Calculated properties

With RPA+ on r2SCAN's orbitals, we obtain for Ag_i migration in SiO2 (α-quartz, charge state +1) (remark: this method missed its lab check) a ΔE_m ([0 0 1] direction) of 0.07 eV.
With r2SCAN, we obtain for La_i migration in Si3N4 (β-phase, charge state +3) (remark: this method missed its lab check) a ΔE_m ([0 0 1] direction) of 0.26 eV.
With r2SCAN on a learned potential's paths, we obtain for Cu migration by the vacancy mechanism in delafossite CuScO2 (space group R-3m) (charge: 1, path: the easiest) a migration energy barrier of 1.16 eV.
With RPA+ on HSE06's orbitals, we obtain for H migration by the interstitial mechanism in HfO2 (monoclinic, charge +1) (remark: this method missed its lab check) a migration barrier in the (1 0 0) plane of 0.57 eV.
With r2SCAN+rVV10 on a learned potential's paths, we obtain for Cu_i migration in Cu2HgSnTe4 (space group I-42m) (path: the easiest) a migration energy barrier of 0.24 eV.
Calculations on V_Si-mediated Ga_Si diffusion in SiC (4H, charge state -2, unpaired electrons: 3) with RPA+ on r2SCAN's orbitals (remark: The lowest form has the vacancy as far from the guest as the definition allows, so they may repel, and be kept together only by the definition; At the lowest form or the saddle a carrier is only weakly bound, and spreads over much of the supercell; If the spin changes on the way, to 1 unpaired electrons, the barrier in r2SCAN could be as low as 3.64 eV; If the spin changes on the way, to 1 unpaired electrons, the barrier in HSE06 could be as low as 3.52 eV; r2SCAN's gap at that k-point is only 0.37 eV in one structure, and the RPA is unsure at small gaps; The program warned of lost_moment; this method missed its lab check) yield a migration barrier in the (0 0 1) plane of 3.86 eV.
With HSE06 on a learned potential's paths, we obtain for yttrium vacancy hopping in weberite-type Y3TaO7 (space group C2221) (ion charge: 3, path: the easiest) a migration energy barrier of 2.38 eV.
Calculations on N_i migration in HfSiO4 (zircon-type, charge state +3) with HSE06 (remark: this method missed its lab check) yield a 3D migration barrier of 2.72 eV.
Calculations on Al_i migration in ordered Ga0.25Al0.75P (space group P-43m) (ion charge: 3, path: the easiest) with r2SCAN on a learned potential's paths yield a migration energy barrier of 1.37 eV.
Calculations on V_Ga-mediated Mg_Ga diffusion in GaP (zinc-blende, charge state -4) with RPA+ on HSE06's orbitals (remark: The guest and the vacancy have formal charges of one sign, so they may repel, and be kept together only by the definition; In r2SCAN a form with the empty site further from the guest, or the host further rearranged, lies up to 0.3 eV below the lowest compact form; The r2SCAN search in 216 sites also met a path whose top is at only about 1.8 eV; this method missed its lab check) yield a 3D migration barrier of 2.12 eV.
Calculations on Mg migration by the vacancy mechanism in La2O3 (hexagonal, on La's site, paired with a vacancy of La, charge -4) with HSE06 (remark: The guest and the vacancy have formal charges of one sign, so they may repel, and be kept together only by the definition; In earlier runs, with structures that HSE06 relaxed itself, its barrier was 1.38 eV, so r2SCAN's may not suit this or the later methods; this method missed its lab check) yield a migration barrier in the (0 0 1) plane of 1.50 eV.
With HSE06, we obtain for Ni_i migration in C (diamond-cubic, charge state 0) a 3D migration barrier of 0.48 eV.
With RPA+ on r2SCAN's orbitals, we obtain for As_i migration in BN (zinc-blende, charge state -1) (remark: this method missed its lab check) a 3D migration barrier of 6.87 eV.
Calculations on H_i migration in ZnTe (zinc-blende, charge state +1) with r2SCAN (remark: this method missed its lab check) yield a 3D migration barrier of 0.46 eV.
With r2SCAN, we obtain for P_i migration in Y2O3 (space group Ia-3) (bixbyite, charge state +5) (remark: r2SCAN's barrier changed by -0.50 eV from the smaller supercell to the larger, so it may not be converged in the cell's size) a 3D migration barrier of 2.65 eV.
With HSE06, we obtain for Ag migration by the interstitial mechanism in Ge (diamond-cubic, charge +1) a 3D migration barrier of 0.32 eV.